Computed values

Calculations on a Zn atom (bonded to 3 O and 1 H; to 4 O without the defect; 1.78 Å from the defect) at an O vacancy holding two H (charge 0; as two H on metals; the missing O was bonded to 2 In, 1 Ga and 1 Zn; nearest metals Ga at 1.7 Å, Zn at 2.1 Å, In at 2.5 Å, In at 2.8 Å and Ga at 2.9 Å) in amorphous InGaZnO4 of low density (5.53 g/cm³) with LAK on r2SCAN geometries (remark: such values missed their lab check; a learned potential made the glass; the sign means little, as η is near 1) yield a C_Q (e²qQ/h) of ⁶⁷Zn of 24.8 MHz.
With LAK on r2SCAN geometries, we obtain for a Zn atom (bonded to 4 O at 1.94 to 2.03 Å) in amorphous In-Zn-O with In:Zn = 1:3 (non-defective cell, melt-quench realization 3) (remark: such values missed their lab check; a learned potential made the glass) a C_Q (e²qQ/h) of ⁶⁷Zn of 35.2 MHz.
With LAK on r2SCAN geometries, we obtain for a Zn atom (bonded to 4 O; 2.58 Å from the defect) at interstitial H (charge -1; as a hydroxyl; nearest metals Zn at 2.3 Å, Zn at 2.5 Å, Zn at 2.6 Å, In at 2.9 Å and Zn at 2.9 Å) in amorphous indium gallium zinc oxide with an atomic ratio of In:Ga:Zn = 1:1:2 (remark: such values missed their lab check; a learned potential made the glass; it may ionize in a larger cell; metals trap two of the electrons, and in HSE06 such forms are almost never as stable as charge +1; includes a lasting rearrangement of the glass) a C_Q (e²qQ/h) of ⁶⁷Zn of -30.6 MHz.
Calculations on a Zn atom (bonded to 3 O and 1 H; to 4 O without the defect; 1.88 Å from the defect) at an O vacancy holding one H (charge -1; as H on metal; the missing O was bonded to 1 Ga and 3 Zn; nearest metals Ga at 1.8 Å, Zn at 1.9 Å, Zn at 2.2 Å, Zn at 2.6 Å and Zn at 3.3 Å) in amorphous indium gallium zinc oxide with an atomic ratio of In:Ga:Zn = 1:3:6 with HSE06 on r2SCAN geometries (remark: such values missed their lab check; a learned potential made the glass; metals trap two of the electrons, and in HSE06 such forms are almost never as stable as charge +1; the sign means little, as η is near 1) yield a C_Q (e²qQ/h) of ⁶⁷Zn of -23.4 MHz.